Calculated properties

With r2SCAN meta-GGA, we obtain for cesium potassium rhodium oxide (CsK2RhO4) [#121] an average QTAIM atomic volume of Cs of 35.7 Å^3, an average QTAIM atomic volume of K of 20.7 Å^3, an average QTAIM atomic volume of Rh of 14.8 Å^3 and an average QTAIM atomic volume of O of 18.7 Å^3.
With r2SCAN meta-GGA, we obtain for Y3Mg3PtSi2 [P-62m] an atomic volume of 21.4 Å³ per atom.
With r2SCAN meta-GGA, we obtain for LaNi3Pt2 [Cmmm] a volume-normalised absorption cross-section of a small spherical particle in water over 400–700 nm of 15 μm²/μm³ and a volume-normalised absorption cross-section of a small spherical particle in water over 700–1350 nm of 4.0 μm²/μm³.
With r2SCAN+rVV10, we obtain for C16H15NOS [#1] a nearest-neighbour C–H distance of 1.08 Å, a nearest-neighbour C–O distance of 1.23 Å, a nearest-neighbour spacing d(C–C) of 1.35 Å, a nearest-neighbour C–N distance of 1.44 Å and a nearest-neighbour C–S distance of 1.71 Å.
Calculations on Eu(H2PO4)2·H2O [#2] with r2SCAN+rVV10 shifted to the HSE06 gap yield a static refractive index n(0) of 1.53, an ε_∞ of 2.33, a refractive index at a wavelength of 589 nm of 1.54, an optical anisotropy Δn in the long-wavelength limit of 0.035, a birefringence at 589 nm of 0.035 and an energy at which direct absorption first reaches 1 per micrometre of 4.78 eV.
With r2SCAN meta-GGA, we obtain for K2LiRhH6 [P-3m1] a non-SOC r2SCAN band gap of 3.49 eV.
With r2SCAN+rVV10, we obtain for InAgSbSe4 [#74] a real permittivity ε′ at 633 nm of 12 and an Im(ε) at 633 nm of 3.4.
Calculations on Tl9NpTe6 [I4/m] with r2SCAN+rVV10 yield an E_above_hull of 0.0 meV/atom, an E_coh per atom of 3.09 eV atom⁻¹, a D_calc of 9.02 g/cm^3 and a formation energy with SOC of -0.450 eV atom⁻¹.
With r2SCAN meta-GGA, we obtain for YSc3Mg4 [P4/mmm] a ρλ along the worst axis of 15.3 ×10⁻¹⁶ Ω m² and a transport spin polarisation of -10 %.
With HSE06 hybrid DFT, we obtain for LiZr2(PO4)3 [R-3c] a computed smallest direct band-gap energy E_g,dir of 6.15 eV and a computed energy gap including spin-orbit interaction of 6.15 eV.
Calculations on MnAl2 [Cmmm] with r2SCAN meta-GGA yield a 3d orbital population per Mn atom (occupied states) of 5.8, an occupied Mn 3d band center relative to the Fermi level of -2.78 eV, a 3p orbital population per Al atom (occupied states) of 2.4 and an occupied Al 3p band center relative to the Fermi level of -4.29 eV.
With r2SCAN meta-GGA, we obtain for Zr2Au6Al intermetallic [#12] an electronic density of states at the Fermi level N(E_F) of 0.27 per eV per atom.